DFT results

| crystal | symmetry | case | method | result |
|---|---|---|---|---|
| K2NiF4-type calcium orthogermanate | - | - | evGW0 | computed band-gap energy 6.46 eV |
| monoclinic violet tungsten oxide | - | - | r²SCAN+U | largest atom-resolved magnetic moment 0.51 μ_B; saturation magnetization 0.00 T; magnitude of the spin polarization at the Fermi level 0.00 %; energy of the lowest non-ferromagnetic order relative to the ferromagnetic state -9 meV per magnetic atom |
| HfZr2N4 | Pnma | - | r²SCAN | atomic volume 12.3 Å³ per atom |
| HgGa4As4S | R3m | - | r²SCAN+rVV10 | shear modulus μ 40 GPa; E-modulus 101 GPa |
| V2GaC MAX phase | - | - | r²SCAN | ρ(300 K) for 8 nm × 8 nm wire (r2SCAN, SOC-corrected where applicable) 26.8 μΩ cm; electron Drude lifetime τD at room temperature from r2SCAN, with spin–orbit correction if any 14.0 fs; ρph(77 K) from Ziman's formula (r2SCAN, with any SOC correction) 1.72 μΩ cm; bare plasma frequency from the r2SCAN functional, after any correction for spin-orbit effects 4.00 eV; temperature coefficient of the phonon-limited resistivity at room temperature (r2SCAN, with any spin-orbit correction) 0.437 % per K; ratio of the largest to the smallest principal resistivity 2.46 |
| Y6C2N (100) | C2/m | - | r²SCAN+rVV10 | surface energy γ 1.14 J m⁻² |
| Ca3SiO5 | P63mc | - | Boltzmann equation in r²SCAN | proportion of κL due to wave-like phonon tunnelling at room temperature (Boltzmann equation, r2SCAN) 11.49 %; κph anisotropy (most conductive over least conductive direction) at room temperature in r2SCAN 1.01; smallest principal value of the lattice thermal conductivity tensor at room temperature calculated with the r²SCAN functional 3.54 W m-1 K-1; r2SCAN average phonon linewidth-to-frequency ratio at room temperature 2.5 %; average lattice thermal conductivity at room temperature from the Boltzmann transport equation with r2SCAN 3.55 W m-1 K-1 |
| lead-tin yellow type I (Pb2SnO4) | Pbam | - | r²SCAN+rVV10 | computed band-gap energy 2.67 eV |
| SrW2O6 (110) | Pnma | - | r²SCAN | surface energy γ 1.13 J m⁻² |
| chalcopyrite copper aluminum disulfide | - | temperature: 300 | PBEsol | κL along the c axis at room temperature from the phonon BTE with PBEsol 8.44 W m-1 K-1 |
| Cd4ZnS5 | I-4 | - | r²SCAN | shear modulus μ 20 GPa; E-modulus 54 GPa |
| Sr3GeBr2 | C2/m | - | HSE06 | computed direct gap Eg^dir 0.94 eV; ρ_calc 3.91 g cm⁻³; decomposition energy ΔEd (compound minus competing phases) 13 meV per atom |
| Mg3ZnO4 | Cm | - | a learned potential, harmonic, on a structure that the potential relaxed and DFT didn't | wavenumber of the lowest-lying q = 0 optical phonon computed with an ML potential (negative for an unstable mode) 145 1/cm; MLIP highest zone-center phonon frequency without the non-analytical correction 572 1/cm; lowest cell-doubling zone-boundary phonon frequency (MLIP, imaginary modes shown as negative) 97 1/cm; most negative phonon frequency (MLIP, 0 if no imaginary modes) 0 1/cm; maximum phonon frequency (machine-learning potential) 741 1/cm; mean phonon frequency ⟨ω⟩ (MLIP) 393 1/cm |
| chalcopyrite cadmium tin phosphide | I-42d | - | HSE06 | highest principal lattice thermal conductivity at room temperature from the Peierls–Boltzmann equation with the HSE06 hybrid functional 20.26 W m-1 K-1 |
| NbMnSi | P-62m | - | r²SCAN+DMFT at 600 K with a fixed double counting | resistivity change with the assumed scattering rate scaled by 0.1 38 %; paramagnetic DMFT electronic thermal conductivity at 600 K 9.2 W m-1 K-1 |
| Fe8Rh | I4/mmm | - | r²SCAN | ρ_calc 8.34 g cm⁻³; decomposition energy ΔEd (compound minus competing phases) 1 meV per atom; cohesive energy (E_coh) 4.82 eV/atom; density of states at the Fermi level 0.67 per eV per atom |